Nb2Fe3Zn [P63/mmc] | r2SCAN | lightness in the CIE L*a*b* color space 81 | CIELAB a* (+ red, − green) 1 | CIELAB b* 0.00 | C* value in CIELAB color space 1
Ca2YCu4Ge4 [Immm] | r2SCAN | lightness in the CIE L*a*b* color space 70 | CIELAB a* (+ red, − green) 3 | CIELAB b* 1 | C* value in CIELAB color space 3
Ca2LaIn9 [P4/mmm] | r2SCAN | lightness in the CIE L*a*b* color space 92 | CIELAB a* (+ red, − green) -1 | CIELAB b* 2 | C* value in CIELAB color space 2
Zn7In [Fm-3m] | r2SCAN | lightness in the CIE L*a*b* color space 94 | CIELAB a* (+ red, − green) 6 | CIELAB b* 5 | C* value in CIELAB color space 8
La2Ni3AuGe4 [P-4m2] | r2SCAN | lightness in the CIE L*a*b* color space 74 | CIELAB a* (+ red, − green) -2 | CIELAB b* 6 | C* value in CIELAB color space 6
La3RuC4 [C2/m] | r2SCAN | lightness in the CIE L*a*b* color space 73 | CIELAB a* (+ red, − green) 3 | CIELAB b* 10 | C* value in CIELAB color space 11
Sr3Cu2P4 [C2/m] | r2SCAN | lightness in the CIE L*a*b* color space 67 | CIELAB a* (+ red, − green) 1 | CIELAB b* -3 | C* value in CIELAB color space 3
FeAu3 [P4/mmm] | r2SCAN | lightness in the CIE L*a*b* color space 86 | CIELAB a* (+ red, − green) -2 | CIELAB b* 15 | C* value in CIELAB color space 16
CaRu6As4 [P-6m2] | r2SCAN | lightness in the CIE L*a*b* color space 75 | CIELAB a* (+ red, − green) 4 | CIELAB b* 0.00 | C* value in CIELAB color space 4
TiZn13 [C2/m] | r2SCAN | lightness in the CIE L*a*b* color space 85 | CIELAB a* (+ red, − green) 0.00 | CIELAB b* -1 | C* value in CIELAB color space 1
SrAg3In4 [P4/mmm] | r2SCAN | lightness in the CIE L*a*b* color space 87 | CIELAB a* (+ red, − green) 0.00 | CIELAB b* 0.00 | C* value in CIELAB color space 0.00
Y2RuSi2 [P4/mbm] | r2SCAN | lightness in the CIE L*a*b* color space 72 | CIELAB a* (+ red, − green) -1 | CIELAB b* -2 | C* value in CIELAB color space 3
GdAu2 [I4/mmm] | r2SCAN | lightness in the CIE L*a*b* color space 74 | CIELAB a* (+ red, − green) 1 | CIELAB b* -1 | C* value in CIELAB color space 1
Pd2TaAl [P4/mmm] | r2SCAN | lightness in the CIE L*a*b* color space 77 | CIELAB a* (+ red, − green) 2 | CIELAB b* 17 | C* value in CIELAB color space 17
Np2N [P-3m1] | r2SCAN | lightness in the CIE L*a*b* color space 76 | CIELAB a* (+ red, − green) 0.00 | CIELAB b* 1 | C* value in CIELAB color space 1
B2 NdTl | r2SCAN | lightness in the CIE L*a*b* color space 83 | CIELAB a* (+ red, − green) -1 | CIELAB b* 2 | C* value in CIELAB color space 2
Mg4Pd3Cu [R-3m] | r2SCAN | lightness in the CIE L*a*b* color space 84 | CIELAB a* (+ red, − green) 10 | CIELAB b* 6 | C* value in CIELAB color space 12
MgRh6Ga5 [Immm] | r2SCAN | lightness in the CIE L*a*b* color space 74 | CIELAB a* (+ red, − green) -1 | CIELAB b* -1 | C* value in CIELAB color space 1
ErZnGa [P6_3mc] | r2SCAN | lightness in the CIE L*a*b* color space 79 | CIELAB a* (+ red, − green) 3 | CIELAB b* 9 | C* value in CIELAB color space 9
Zr10AuBi6 [P-31m] | r2SCAN | lightness in the CIE L*a*b* color space 75 | CIELAB a* (+ red, − green) 0.00 | CIELAB b* 5 | C* value in CIELAB color space 5
Rh6Ga5Sn [Cmmm] | r2SCAN | lightness in the CIE L*a*b* color space 74 | CIELAB a* (+ red, − green) 0.00 | CIELAB b* 0.00 | C* value in CIELAB color space 0.00
Sc5Ir2 [C2/c] | r2SCAN | lightness in the CIE L*a*b* color space 74 | CIELAB a* (+ red, − green) 1 | CIELAB b* 7 | C* value in CIELAB color space 7
Pd5Cu6Zn [Immm] | r2SCAN | lightness in the CIE L*a*b* color space 82 | CIELAB a* (+ red, − green) 1 | CIELAB b* 5 | C* value in CIELAB color space 5
BaAgGa2Sn [Imm2] | r2SCAN | lightness in the CIE L*a*b* color space 78 | CIELAB a* (+ red, − green) 3 | CIELAB b* -1 | C* value in CIELAB color space 3